Computed values

Within PBEsol+DMFT, Al2CuO4 spinel (-1% strain applied along the [001] axis) is found to have a maximum long-time d-shell magnetic moment in the paramagnetic phase of 0.947 μB and a maximum instantaneous local moment of a d shell of 0.976 μB.
Within PBEsol+DMFT, CuF3 (C2/m) (applied [010]–[001] shear of +3%) is found to have a maximum long-time d-shell magnetic moment in the paramagnetic phase of 1.799 μB and a maximum instantaneous local moment of a d shell of 1.846 μB.
Within PBEsol+DMFT, MAX-phase CGaNb2 is found to have a maximum long-time d-shell magnetic moment in the paramagnetic phase of 0.000 μB, a maximum instantaneous local moment of a d shell of 1.694 μB and a quasiparticle mass enhancement 1/Z of 1.083.
Within PBEsol+DMFT, Nb2CoRu3 (Cmmm) is found to have a maximum long-time d-shell magnetic moment in the paramagnetic phase of 0.276 μB, a maximum instantaneous local moment of a d shell of 1.710 μB and a quasiparticle mass enhancement 1/Z of 1.278.
Within PBEsol+DMFT, Se4V5 (I4/m) (at 8 GPa) is found to have a maximum long-time d-shell magnetic moment in the paramagnetic phase of 0.294 μB, a maximum instantaneous local moment of a d shell of 1.887 μB and a quasiparticle mass enhancement 1/Z of 1.345.
CoFe4Tl5 (P4/mmm) was studied in PBEsol+DMFT, where its maximum long-time d-shell magnetic moment in the paramagnetic phase equals 2.112 μB and its maximum instantaneous local moment of a d shell equals 2.453 μB.
Within PBEsol+DMFT, Cu2O3Sr (Pmmn) (at 10 GPa) is found to have a maximum long-time d-shell magnetic moment in the paramagnetic phase of 0.776 μB and a maximum instantaneous local moment of a d shell of 0.914 μB.
Within PBEsol+DMFT, AgCo2Ru2 (I4mm) is found to have a maximum long-time d-shell magnetic moment in the paramagnetic phase of 0.502 μB, a maximum instantaneous local moment of a d shell of 1.589 μB and a quasiparticle mass enhancement 1/Z of 1.609.
Within PBEsol+DMFT, TiRhCoGe (R3m) (+0.8% biaxial strain in the (0001) plane) is found to have a maximum long-time d-shell magnetic moment in the paramagnetic phase of 0.995 μB and a maximum instantaneous local moment of a d shell of 1.568 μB.
TiRuFe2 (P4/mmm) was studied in PBEsol+DMFT (remark: not the ground state), where its maximum long-time d-shell magnetic moment in the paramagnetic phase equals 1.460 μB, its maximum instantaneous local moment of a d shell equals 2.197 μB and its quasiparticle mass enhancement 1/Z equals 2.914.
GaNiSe2 (P-4m2) was studied in PBEsol+DMFT, where its maximum long-time d-shell magnetic moment in the paramagnetic phase equals 0.894 μB and its maximum instantaneous local moment of a d shell equals 1.036 μB.
Within PBEsol+DMFT, MnPb3S2Te2 (R-3m) is found to have a maximum long-time d-shell magnetic moment in the paramagnetic phase of 4.837 μB and a maximum instantaneous local moment of a d shell of 4.854 μB.